## Br2 Cl6 Mo1 W1 [Imm2]
r²SCAN+rVV10 results
mixing energy relative to WCl3Br and MoCl3Br in the Immm structure: -4.638 meV/atom